## Ti2Pt2GeSi [R3m], +2% biaxial strain in the (11-20) plane, other dimensions held
PBEsol results
mean NN distance: 2.559 Å
distance from platinum to the closest atom in its first coordination shell: 2.543 Å
longest Pt–X distance (X = first-shell neighbor): 2.644 Å

## zinc scandium selenide (ZnSc2Se4), two-dimensional (2D) nanosheet
PBEsol results
mean NN distance: 2.531 Å
distance between the outermost atomic planes: 9.812 Å
a-axis length: 4.020 Å
mean distance d_avg of the 6 nearest atoms from the Zn site: 2.669 Å

## WSeS, two-dimensional (2D) nanosheet, uniaxially strained by +2.25% along a shortest lattice vector, transverse dimensions unchanged
PBE results
mean NN distance: 2.463 Å
distance between the outermost atomic planes: 3.442 Å
distance from tungsten to the closest atom in its first coordination shell: 2.414 Å
longest W–X distance (X = first-shell neighbor): 2.576 Å

## GaBP2 [P3m1], +2% biaxial strain parallel to (0001), zero out-of-plane strain
PBEsol results
mean NN distance: 2.095 Å
distance from phosphorus to the closest atom in its first coordination shell: 1.983 Å
longest P–X distance (X = first-shell neighbor): 2.350 Å

## niobium tin telluride (NbSnTe4), two-dimensional (2D) nanosheet
PBEsol results
mean NN distance: 2.805 Å
distance between the outermost atomic planes: 3.498 Å
a-axis length: 3.665 Å
unit-cell edge length b: 7.307 Å
mean distance d_avg of the 3 nearest atoms from the Te site: 2.872 Å

## ordered NbS0.5SeTe0.5 [P3m1], +1% biaxial strain parallel to (0001), zero out-of-plane strain
PBE+D3(BJ) results
mean NN distance: 2.587 Å
distance from niobium to the closest atom in its first coordination shell: 2.451 Å
longest Nb–X distance (X = first-shell neighbor): 2.608 Å

## ordered Sc0.625Al0.375N [R-3m], -4.5% strain along the [1-100] axis, no transverse cell relaxation
r2SCAN results
mean NN distance: 2.080 Å
distance from scandium to the closest atom in its first coordination shell: 2.165 Å
longest Sc–X distance (X = first-shell neighbor): 2.199 Å

## LaYAl2O6 [I-42m], -3.6% biaxial strain in the (001) plane, other dimensions held
PBEsol results
mean NN distance: 1.950 Å
distance from lanthanum to the closest atom in its first coordination shell: 2.446 Å
longest La–X distance (X = first-shell neighbor): 2.801 Å

## TiSiC2 [P3m1], +1.6% biaxial strain in the (11-20) plane, other dimensions held
PBEsol results
mean NN distance: 1.932 Å
distance from carbon to the closest atom in its first coordination shell: 1.898 Å
longest C–X distance (X = first-shell neighbor): 2.132 Å

## barium iron oxide (BaFeO3) [P6_3/mmc], +2.25% shear, axes [1-100] and [11-20]
PBEsol results
mean NN distance: 2.061 Å
distance from barium to the closest atom in its first coordination shell: 2.793 Å
longest Ba–X distance (X = first-shell neighbor): 2.998 Å

## indium gallium aluminum antimonide (InGaAlSb3) [P3m1], +3.6% strain along the [11-20] axis, no transverse cell relaxation
PBEsol results
mean NN distance: 2.702 Å
distance from antimony to the closest atom in its first coordination shell: 2.662 Å
longest Sb–X distance (X = first-shell neighbor): 2.840 Å

## Hf4CN2 [I-4m2], -2.25% strain along the [110] axis, no transverse cell relaxation
PBE results
mean NN distance: 2.233 Å
distance from carbon to the closest atom in its first coordination shell: 2.261 Å
longest C–X distance (X = first-shell neighbor): 2.297 Å

## terbium lanthanum telluride (TbLaTe6), two-dimensional (2D) nanosheet, ε_biax = -0.8% in plane
PBEsol results
mean NN distance: 3.104 Å
distance between the outermost atomic planes: 9.234 Å
distance from tellurium to the closest atom in its first coordination shell: 3.035 Å
longest Te–X distance (X = first-shell neighbor): 3.355 Å

## magnesium hafnium antimonide (MgHfSb2) [R-3m], at the lattice parameters of MgHfBi2
LDA results
mean NN distance: 2.940 Å
mean distance d_avg of the 6 nearest atoms from the Sb site: 2.962 Å

## HfTi3N4 [P4/mmm], +3% biaxial strain in the (100) plane, other dimensions held
PBE results
mean NN distance: 2.147 Å
distance from titanium to the closest atom in its first coordination shell: 2.064 Å
longest Ti–X distance (X = first-shell neighbor): 2.395 Å

## ordered LuSc0.5In0.5N2 [I-4m2], -2.25% biaxial strain parallel to (110), zero out-of-plane strain
PBEsol results
mean NN distance: 2.240 Å
distance from scandium to the closest atom in its first coordination shell: 2.209 Å
longest Sc–X distance (X = first-shell neighbor): 2.298 Å

## lithium barium tantalum oxide (Li2BaTa2O7) [I4/mmm], +1.5% strain along the [110] axis, no transverse cell relaxation
r2SCAN results
mean NN distance: 2.054 Å
distance from tantalum to the closest atom in its first coordination shell: 1.863 Å
longest Ta–X distance (X = first-shell neighbor): 2.153 Å

## cubic BaCl2 [Fm-3m], +1.5% uniaxial strain along [001], other dimensions held
PBE results
mean NN distance: 3.208 Å
distance from chlorine to the closest atom in its first coordination shell: 3.208 Å
longest Cl–X distance (X = first-shell neighbor): 3.208 Å

## ordered AuAl0.5Ga0.5SeTe, two-dimensional (2D) nanosheet
PBEsol results
mean NN distance: 2.529 Å
distance between the outermost atomic planes: 5.296 Å
a-axis length: 3.853 Å
unit-cell edge length b: 6.834 Å
mean distance d_avg of the 4 nearest atoms from the Au site: 2.663 Å

## ordered AgInSe1.75S0.25 [R3m], at the lattice parameters of Ag4Bi4Se7S
PBEsol results
mean NN distance: 2.808 Å
mean distance d_avg of the 6 nearest atoms from the In site: 2.858 Å

## Pd3CuSn4 [P-3m1], on the lattice of Au3CuSn4
PBE results
mean NN distance: 2.778 Å
mean distance d_avg of the 8 nearest atoms from the Pd site: 2.843 Å

## Zr2S3Te [P3m1], +3% biaxial strain in the (0001) plane, other dimensions held
PBE+D3(BJ) results
mean NN distance: 2.654 Å
distance from sulfur to the closest atom in its first coordination shell: 2.543 Å
longest S–X distance (X = first-shell neighbor): 2.630 Å

## SnGe3Se3Te [Pm], +1.8% shear strain between [100] and [010]
rev-vdW-DF2 results
mean NN distance: 2.631 Å
distance from tellurium to the closest atom in its first coordination shell: 2.792 Å
longest Te–X distance (X = first-shell neighbor): 3.374 Å

## GeO2 [Cc], +1.5% biaxial strain in the (001) plane, other dimensions held
PBE results
mean NN distance: 1.762 Å
distance from germanium to the closest atom in its first coordination shell: 1.757 Å
longest Ge–X distance (X = first-shell neighbor): 1.775 Å

## beryllium zinc selenide (BeZnSe2) [P3m1], +4.5% shear, axes [1-100] and [0001]
PBEsol results
mean NN distance: 2.279 Å
distance from zinc to the closest atom in its first coordination shell: 2.389 Å
longest Zn–X distance (X = first-shell neighbor): 2.428 Å

## ilmenite AgBiO3, -2.4% biaxial strain parallel to (0001), zero out-of-plane strain
PBEsol results
mean NN distance: 2.139 Å
distance from bismuth to the closest atom in its first coordination shell: 2.111 Å
longest Bi–X distance (X = first-shell neighbor): 2.180 Å

## palladium cobalt boride (PdCoB2) [Pmn2_1], at the lattice parameters of FeCoB2
PBE results
mean NN distance: 1.926 Å
mean distance d_avg of the 7 nearest atoms from the Pd site: 2.238 Å

## In2Al2P3Sb [Cmm2], on the lattice of In2Ga2P3Sb
PBEsol results
mean NN distance: 2.466 Å
mean distance d_avg of the 4 nearest atoms from the Al site: 2.455 Å

## SnSi2C3 [I-4m2], +2.4% biaxial strain parallel to (001), zero out-of-plane strain
PBEsol results
mean NN distance: 1.980 Å
distance from carbon to the closest atom in its first coordination shell: 1.939 Å
longest C–X distance (X = first-shell neighbor): 2.162 Å

## tungsten rhenium telluride (WReTe4), two-dimensional (2D) nanosheet
PBE results
mean NN distance: 2.711 Å
distance between the outermost atomic planes: 4.056 Å
a-axis length: 3.412 Å
unit-cell edge length b: 6.300 Å
mean distance d_avg of the 6 nearest atoms from the Re site: 2.729 Å

## Tl2SbBi [P4/mmm], +2% strain along the [001] axis, no transverse cell relaxation
PBEsol results
mean NN distance: 3.349 Å
distance from thallium to the closest atom in its first coordination shell: 3.349 Å
longest Tl–X distance (X = first-shell neighbor): 3.547 Å

## ordered Sc0.5In0.5N [R-3m], +2% biaxial strain parallel to (0001), zero out-of-plane strain
PBE results
mean NN distance: 2.319 Å
distance from indium to the closest atom in its first coordination shell: 2.380 Å
longest In–X distance (X = first-shell neighbor): 2.380 Å